First-principles data

[PW6B95-D3(BJ)//ωB97X-D3(BJ)] reactant complex of the gas-phase ligand exchange Mo(CH2CHCH2)Cp(CO)2 + AlH3 → MoHCp(CO)2 + AlH2(CH2CHCH2), multiplicity: singlet (remark: not checked against measurements): enthalpy minus the summed enthalpies of the isolated reactants, all at 298 K = -57.8 kJ mol⁻¹